interstitial C atom close to the interface between SiO2 and 4H-SiC(11-20), 6.3 Å into 4H-SiC from interface 2, configuration with 1 C + 2 Si neighbours in the +2 state and 1 C + 3 Si in the -2 state | HSE (remark: one site in one model) | integrated spin density in charge state +2 0.00 Bohr magnetons | shortest bond length of the C atom, to C, charge state +2 1.257 Å | IAO charge of the C atom, charge state +2 -0.30 e
baddeleyite-type hafnium(IV) oxide, W substituting for Hf paired with Al substituting for Hf (W_Hf–Al_Hf), charge -2, spin 3/2, about C1 symmetry, nucleus: W with 6 O at 2.02 to 2.23 Å, part of the defect and with the most spin | DD-PBE0 on HSE06 geometries | ∫(ρ↑ − ρ↓) dV over the atom's Voronoi cell 2.256 electrons